We ran r2SCAN meta-GGA on lithium bismuth antimonide (Li$_9$BiSb$_2$) in Immm, No. 71 (-0.75% (001) biaxial strain) (remark: doubtful) and found that its m$_e$* is 0.35 m₀.
We ran r2SCAN+SOC on the Pt-Ni-Pb compound Pt$_2$Ni$_3$Pb$_4$ in P3m1, No. 156 (-1.5% (0001) biaxial strain) and found that its density of states N(E) averaged over approximately E$_F$ ± 0.2 eV is 0.503 states/eV per atom, its energy relative to the unstrained structure is 5.715 meV/atom and its mean biaxial stress (tension positive) is -3.274 GPa.
We ran DFT (PBEsol) on ordered Y$_2$Hf$_{1.5}$Zr$_{1.5}$O$_9$ in Cm, No. 8 (at 5 GPa) and found that its calculated bandgap energy is 2.80 eV.
When 21R-SiC in R3m (+2.25% shear strain between [1-100] and [11-20]) is calculated with HSE06 hybrid DFT, the calculated bandgap energy is 2.56 eV. In experiments on unstrained SiC (21R, R3m), the band gap is 2.86 eV (exciton energy gap, at 4.2 or 6 K).